full-Heusler Ni$_2$NbSn
functional: LDA
magnetic moment: 0.00 μB per atom

YSc$_3$O$_6$ (space group P2$_1$/m, #11)
functional: r2SCAN+rVV10
magnetic moment: 0.00 μB per atom

Rb$_2$LiGaF$_6$ (space group R$\bar{3}$m, #166)
functional: r2SCAN+rVV10
magnetic moment: 0.00 μB per atom

Ni4B3 (space group Pnma)
functional: r²SCAN
magnetic moment: 0.00 μB per atom